Calculated properties

Within PBEsol, the (11-20) surface of RbScTe<sub>2</sub> in R-3m, no. 166 (film 10.6 angstroms in thickness) is found to have a surface formation energy of 0.42 J/m². Cs<sub>2</sub>Mg<sub>2</sub>KTlTe<sub>4</sub> in Cm, no. 8 was studied in PBEsol, where its volume equals 40.5 Å³/atom.